First-principles data

bare Ge(100), with buckled dimers (p(2×2)), C atom (bonded to H, 2 C and Zr; one of 5 alike) of intact adsorbed ZrCp(NMe2)3, coverage 0.78 per nm² / HSE06 ΔSCF on r²SCAN+rVV10 geometries (remark: its lab check passed, but had no case like this; less sure, as electrons probably drifted into a level that the hole pulls down) / binding energy Eb of the carbon 1s level with respect to the vacuum level of the surface without adsorbates (calibrated to one measured line): 290.97 eV
reaction of Ir(acac)2* with O* to form Ir(CH₃C(O)CHC(CH₂)O)(acac)* and OH* on the Ir(100) surface, acac: acetylacetonate / rev-vdW-DF2 (remark: this method puts whole depositions too far uphill) / reaction energy E_rxn, non-interacting separate adsorbates: -0.67 eV
baddeleyite-type HfO₂, Al–Sr defect pair (Al_{Hf}–Sr_{Hf}), charge -3, atom: Al with 6 O at 1.80 to 2.22 Å, part of the defect / r²SCAN ΔSCF (remark: such values missed their lab check, which had only other elements) / Al 2p core-level binding energy shift relative to substitutional Al on the Hf site in charge state -1: -0.74 eV / initial-state contribution to the Al 2p core-level shift relative to substitutional Al on the Hf site in charge state -1: -0.77 eV / Al 2p XPS shift due to final-state effects (referenced to aluminum substituting for hafnium in the -1 charge state): 0.03 eV
hydroxylated α-cristobalite SiO₂(101) (single silanols, 4.9 OH/nm²), band of the O-H stretch of weakly hydrogen-bonded OH bonded to Si (the lower in wavenumber of 2 such; one mode per cell) at the reacting site before the step O-H* + SiH3(NiPr2) → O-SiH3* + HNiPr2, in-plane cell area of 1.6 nm² / rev-vdW-DF2 (remark: not checked against measurements) / out-of-plane IR intensity per cell: 17 km/mol
amorphous In-Ga-Zn oxide (In:Ga:Zn = 1:1:4), O atom (neighbours Zn at 1.96 Å (which has 4 O), In at 2.09 Å (4 O), In at 2.12 Å (4 O), Zn at 2.45 Å (4 O); 2.56 Å from the defect) at an O vacancy holding one H (charge +1; as H on metal; the missing O was bonded to 1 In, 1 Ga and 2 Zn; nearest metals Ga at 1.8 Å, Zn at 2.0 Å, In at 2.5 Å, Zn at 2.6 Å and Ga at 3.2 Å) / LAK ΔSCF on r²SCAN geometries (remark: not checked against measurements; a learned potential made the glass; without the cell's charged background, about 0.2 eV higher per unit of positive charge) / ΔBE(O 1s) relative to the O mean in the defect-free film: 0.92 eV
gas-phase dissociation AlMe2(OCH2CF3) → AlMe(OCH2CF3) + CH3 / CCSD(T)//ωB97X-D3(BJ) (remark: not checked against measurements) / bond dissociation energy (BDE) at 0 K: 3.57 eV
near-interface Ga-O bond (regular, non-defective) in the Al₂O₃/GaN(0001) stack, 0.1 Å into the amorphous Al2O3 from interface 1, the Ga face, (0001), of GaN against Al2O3, total charge 0, reaction: among the atoms of Ga-O + HF, a step that breaks Ga-O, Al-F, O-H and Al-F and forms Ga-F, O-H, O-Al and O-Al / r²SCAN (remark: one path at one site in one model; a more direct path may be much lower; only H's modes are counted; not checked against measurements) / zero-point energy correction to the forward activation energy, with hydrogen: -0.068 eV / ZPE correction to the forward barrier (D): -0.048 eV / ΔZPE‡_rev (H): -0.064 eV / ΔZPE of the reverse barrier with deuterium: -0.045 eV / zero-point energy of the products minus that of the reactants, with hydrogen: -0.003 eV / ZPE correction to ΔE_rxn with D in place of H: -0.002 eV
Ga/P co-substituted Pca2₁ Hf₀.₅Zr₀.₅O₂ (Ga on 3.12% of cation sites, P on 3.12% of cation sites), 0 GPa, one Hf₁₅Zr₁₅GaPO₆₄ quasirandom supercell, spatially uniform +P to −P switching, tetragonal pathway / r²SCAN+rVV10 (remark: this method missed its lab check; the tetragonal structure is distorted; real films switch at far lower fields) / forward-switching intrinsic Ec, from the steepest gradient of the energy–polarization path: 25.5 MV/cm / intrinsic coercive field from max. dE/dP along the path, backward switching: 47.1 MV/cm
a-InGaZnO₄ model prepared by cooling at 270 K/ps, O atom (bonded to 2 In, 1 Ga and 1 Zn; 3.98 Å from the defect) at interstitial H (charge +1; as a hydroxyl; nearest metals Zn at 2.3 Å, Zn at 2.6 Å, In at 2.7 Å, Ga at 2.7 Å and Zn at 2.7 Å) / HSE06 on r²SCAN geometries (remark: such values missed their lab check; a learned potential made the glass) / electric quadrupole coupling constant C_Q of the O-17 nucleus: -2.10 MHz
adsorbate-free rutile-type TiO₂(110), ordered monolayer of the sulfonic acid C18H38O3S (R-SO3H → RSO3* + H*, R = octadecyl, H* on a surface anion), 5.23 molecules per square nanometre, with 2 in the computational cell / BEEF-vdW on rev-vdW-DF2 geometries (remark: this kind of calculation missed its lab check; sensitive to the slab's thickness; such changes were mostly too negative; not every molecule is bonded to the surface; protons moved, so the layer isn't quite the equation's product) / Φ_coated − Φ_uncoated (step in E_vac at zero band bending): -0.91 eV
otherwise adsorbate-free InSb(110) surface, reaction H2(g) + Cl* → H* + HCl(g) (exchange with a surface group; the molecule's H atom bonds to the surface group's Cl atom, and the rest of the molecule stays on the surface) at a surface In atom, H bonded to a neighbouring Sb, A = 1.80 nm² per cell / transition-state theory on rev-vdW-DF2//r²SCAN+rVV10 (remark: not checked against measurements; the products lie above the transition state) / log10 of the number of barrier crossings per second per free site from the gas at 1 Torr, 300 °C: -4.8 / log10 of the number of barrier crossings per second per free site from the gas at 1 Torr, 400 °C: -3.5 / log10 of the number of barrier crossings per second per free site from the gas at 1 Torr, 500 °C: -2.5
GaP, Si–vacancy defect pair (Si_{Ga}–Vac_{Ga}), q = 0, S = 1, approx. Cs point group / HSE06 (remark: such values missed their lab check; not corrected for spin contamination) / electron spin dipole-dipole part of the fine-structure parameter D: -1007 MHz / magnitude of the zero-field splitting parameter E (spin-spin contribution only): 176 MHz